Simulation summary

* Y2TaPt4Ge3 (C222), Pt-site Au (Au_Pt) (site 3 of 3), 1 of 12 replaced: GGA-PBEsol electronic DOS in a window of about ±0.4 eV centered on the Fermi energy 0.556 states/eV per atom
* SnZnTe2 (Pmmn): rev-vdW-DF2 (remark: doubtful) electronic DOS in a window of about ±0.4 eV centered on the Fermi energy 0.138 states/eV per atom
* Zr2CoGa (P2_1/m), Zr-site Nb (Nb_Zr) (16-fold site), 1 of 16 replaced: HSE electronic DOS in a window of about ±0.4 eV centered on the Fermi energy 0.573 states/eV per atom
* Ca2MgPt7P3 (I-4m2), neutral Pt vacancy defect (v_Pt) (site 4 of 4), simulation box of 26 atoms: HSE electronic DOS in a window of about ±0.4 eV centered on the Fermi energy 0.313 states/eV per atom
* PtCoO2 (R-3m), Pt-site Ta (Ta_Pt), 1 of 7 replaced: r²SCAN electronic DOS in a window of about ±0.4 eV centered on the Fermi energy 0.407 states/eV per atom
* PdAuSb4 (P4/mmm): GGA-PBEsol electronic DOS in a window of about ±0.4 eV centered on the Fermi energy 0.376 states/eV per atom, Voigt–Reuss–Hill shear modulus 10.61 GPa, Hill-averaged Young's modulus 30.65 GPa, c11 106.8 GPa, c12 89.75 GPa, c13 79.23 GPa
* Ca2YAg (P4mm), neutral Y vacancy, 32-atom cell: MS-B86bl electronic DOS in a window of about ±0.4 eV centered on the Fermi energy 0.993 states/eV per atom
* Cu4TeSe5 (Pmmn), S substituting for Se (next to 4 Cu), 1 in 20: GGA-PBEsol electronic DOS in a window of about ±0.4 eV centered on the Fermi energy 0.552 states/eV per atom
* TiTaAl4 (Cmcm), neutral N interstitial, 36-atom cell: AM05 electronic DOS in a window of about ±0.4 eV centered on the Fermi energy 0.466 states/eV per atom
* Mo6CoRh (Pm-3): BLYP electronic DOS in a window of about ±0.4 eV centered on the Fermi energy 1.204 states/eV per atom, DOS spin polarization near E_F -8.48 %, highest spin magnetic moment among all atomic sites 1.020 μ_B
* UPt4B (P6/mmm), Pt-site Cu (Cu_Pt) (next to 2 B), with 12.5% copper: MGGAC electronic DOS in a window of about ±0.4 eV centered on the Fermi energy 0.538 states/eV per atom, DOS spin polarization near E_F 40.18 %, total magnetization of the cell 5.905 μ_B, highest spin magnetic moment among all atomic sites 2.746 μ_B
* Mo3ReS4Se4 (Pmm2), neutral Se vacancy defect (v_Se) (next to 1 Mo and 2 Re), simulation box of 24 atoms: r2SCAN+D3(BJ) (remark: doubtful: the average over energy may be far from the value at the Fermi level itself, and can even change the other way) electronic DOS in a window of about ±0.4 eV centered on the Fermi energy 0.153 states/eV per atom